{"compound": "6R-CaSi₂", "space_group": "R3̄m", "system": "(0001) top surface, current along [11-20], single crystal with fully diffuse surfaces", "method": "r2SCAN + a Boltzmann size-effect model", "remark": "not checked against measurements; its bulk resistivity comes from a calculation that missed its lab check", "electrical resistivity as a 5 nm thin film at 295 K [μΩ·cm]": 42.8, "electrical resistivity as a 10 nm thin film at 295 K [μΩ·cm]": 35.9, "electrical resistivity as a 20 nm thin film at 295 K [μΩ·cm]": 31.9}
{"compound": "adsorbed RhCl(CO)₂ on Rh(111) with preadsorbed B at 23.8 atoms/nm²", "system": "1.01 nm² cell", "method": "rev-vdW-DF2", "remark": "this method missed its lab check on clean surfaces; the surface itself rearranges; an adsorbed state may be short-lived; it may split as it lands; the layer has a lower arrangement that the search missed", "Ead (negative = bound) [eV]": -4.09, "change in adsorbate binding energy from the clean surface (positive = weakened, negative = strengthened) [eV]": -0.51}
{"compound": "isolated neutral Hf–Pb diatomic system", "system": "lowest electronic state found, classical scattering by the repulsive part of the potential, by centre-of-mass energy", "method": "scalar-relativistic PBE0", "remark": "not checked against measurements", "momentum-transfer cross section at 100 eV [Å²]": 5.95, "momentum-transfer cross section at 300 eV [Å²]": 3.86, "momentum-transfer cross section at 1000 eV [Å²]": 2.26, "momentum-transfer cross section at 3000 eV [Å²]": 1.32}
{"compound": "Ni-site vacancy at the Si-terminated surface of the MnP-type NiSi(101) slab", "system": "top atoms shifted to the lowest form found in the cut's own cell", "method": "r2SCAN + transition-state theory with r2SCAN vibrations", "remark": "this method missed its lab check on pure metals' adatoms; a lower path may exist; may depend on the cell's size; this form of the face wouldn't be stable in equilibrium", "log10[Dd (cm²/s)] along [010] at T = 300 °C": -17.6}
{"compound": "c-Si", "system": "interstitial Mn diffusion, path: the lowest for long-range travel, charge +1", "method": "PBEsol", "remark": "the same calculation in r2SCAN missed its lab check", "ΔP_min, lowest principal value of the transition-state elastic dipole tensor less the orientational average of the ground-state one (P > 0 for expansion) [eV]": 2.9, "intermediate principal component of the activation elastic dipole, saddle point minus orientation-averaged ground state (positive if it expands the crystal) [eV]": 4.1, "ΔP_max, largest principal elastic dipole of the transition state after subtracting the orientation-averaged ground-state dipole (positive for dilatation of the crystal) [eV]": 6.1}
{"compound": "bare Ru(0001)", "system": "trimethylamine adsorbed, 1.01 nm² cell", "method": "transition-state theory on rev-vdW-DF2//r2SCAN+rVV10", "remark": "this method missed its lab check on desorption", "Arrhenius activation energy of molecular desorption at 250 °C [eV]": 1.19, "decadic logarithm of the molecular desorption rate constant in s⁻¹ at 150 °C": 2.8, "decadic logarithm of the molecular desorption rate constant in s⁻¹ at 250 °C": 5.5, "decadic logarithm of the molecular desorption rate constant in s⁻¹ at 350 °C": 7.3, "decadic logarithm of the molecular desorption rate constant in s⁻¹ at 450 °C": 8.6}
{"compound": "aqueous scission of the scandium–oxygen bond in Sc(OH)F(H₂O)-OSc(OH)₂(H₂O) (a molecular model for Sc₂O₃) by HF in the presence of H₃O⁺", "system": "3 further explicit waters, etchant at 1 mol/L, its parts already together, a path on which the metal first binds the new group", "method": "PBE0-D3(BJ)/SMD//B3LYP-D4", "remark": "this method missed its lab check; the metal has fewer neighbors than in many solids, so may react far more easily than its film; the metal may hold too few waters; ωB97M-V's barriers on metals are below measured ones; forms with a further bridge, which can be much lower, were left out", "Δ‡G at 25 °C (greatest increase from the reactants or any preceding local minimum) [kJ mol⁻¹]": 42.3, "log10 of the per-bond transition state theory rate in s⁻¹ at 25 °C with 1 M preformed etchant complex": 5.4}
{"compound": "cubic Sc₂O₃", "system": "Cuᵢ, with the pure elements as reservoirs", "method": "r2SCAN with HSE06 band edges", "remark": "a lower state may be missing; not checked against measurements", "defect formation energy E^f for a mid-gap Fermi level [eV]": 2.99, "defect charge state q (EF at midgap) [e]": 1}
{"compound": "amorphous Ga2O3", "system": "O atom (bonded to 3 Ga; 2.70 Å from the defect) at interstitial H (charge -1; as a hydroxyl; nearest metals Ga at 2.4 Å, Ga at 2.7 Å, Ga at 2.8 Å, Ga at 2.9 Å and Ga at 3.1 Å)", "method": "LAK on r2SCAN geometries", "remark": "such values missed their lab check; a learned potential made the glass; metals trap two of the electrons, and in HSE06 such forms are almost never as stable as charge +1", "¹⁷O quadrupole coupling constant (C_Q) [MHz]": 5.52}
{"compound": "3C-SiC", "space_group": "F-43m", "system": "P migration by the interstitial mechanism, path: the lowest for long-range travel, charge +1", "method": "r2SCAN", "remark": "a change of spin could lower the barrier; a rival form or path lies close; not checked against measurements", "diffusion barrier at -1.5% volume change under isotropic (hydrostatic) strain [eV]": 2.290, "diffusion barrier at +1.5% volume change under isotropic (hydrostatic) strain [eV]": 2.550, "migration energy at -2% biaxial strain in the (001) plane for the most favorable orientation [eV]": 2.408, "migration energy at +2% biaxial strain in the (001) plane for the most favorable orientation [eV]": 2.695, "Em under [110] uniaxial stress at -1% strain (most favourable orientation) [eV]": 2.354, "Em under [110] uniaxial stress at +1% strain (most favourable orientation) [eV]": 2.451}
{"compound": "gas-phase reaction Zr(MeCp)(NEt2)3 → Zr(MeCp)(NEt2)2 + NEt2", "method": "ωB97M(2)//PBE0-D3(BJ)", "remark": "not checked against measurements", "bond dissociation enthalpy, ΔH_298 [kJ mol⁻¹]": 349.2}
{"compound": "monoclinic HfO₂", "space_group": "P2₁/c", "system": "nearest-neighbor V_O–Al_Hf pair, charge +2, spin 1/2, on the O site with 3 Hf at a mean 2.08 Å, about C1 symmetry, nucleus: Hf with 6 O at 2.02 to 2.18 Å, 2.13 Å from the atom with the most spin", "method": "HSE06", "remark": "the isotropic part lacks core polarization", "¹⁷⁷Hf Fermi contact hyperfine interaction [MHz]": -22.6, "¹⁷⁷Hf anisotropic hyperfine parameter b (A∥ = a + 2b) [MHz]": -0.80}
{"compound": "amorphous Al₂O₃ with 7.2 OH/nm²", "system": "trimethylaluminium adsorbed on a full inhibitor layer of (dimethylamino)trimethylsilane (bound by SiMe3(NMe2) + H* → SiC3H9* + C2H7N; 2.7 per nm²), less one molecule per cell,, 1.11 nm² cell", "method": "r2SCAN+rVV10", "remark": "one patch of a glass that a learned potential made; the slab has a lower form", "minimum Al(molecule)–O(surface) distance [Å]": 1.90, "precursor Al height relative to the top of the undisturbed layer (highest heavy atom) [Å]": -1.7, "Bader net charge of the adsorbate [e]": 0.03}
{"compound": "zinc blende GaN with Ca on 8.33% of the cation sites and Ti on 8.33% of the cation sites", "system": "stress-free, one quasi-random Ga40Ca4Ti4N48 cell", "method": "r2SCAN", "remark": "not checked against measurements", "energy difference from the wurtzite phase, E − E_wurtzite [meV per formula unit]": 14.8}
{"compound": "F adsorbed on the Al-terminated (100) surface of θ-CuAl₂ (one atom per cell)", "system": "cut with its top layer 1.09 Å above the next (Al) layer, 115 Å² surface cell", "method": "r2SCAN", "remark": "the bare face reconstructs in this cell", "d_Al-F (mean, added atom–substrate bonds) [Å]": 1.67}
{"compound": "wurtzite ZnO", "system": "nearest-neighbor V_Zn–Li_Zn pair, in its lowest form at each charge", "method": "HSE06", "remark": "not checked against measurements", "lowest principal elastic dipole moment at charge -1 and EF = Ev (positive sign: defect expands the lattice) [eV]": 0.6, "second-largest principal value of the elastic dipole tensor Pij at q = -1 with the Fermi level at the valence band edge (positive sign for expansion) [eV]": 1.0, "largest principal elastic dipole component, q = -1, Fermi level referenced to and set at the VBM (positive sign for lattice dilation) [eV]": 1.6}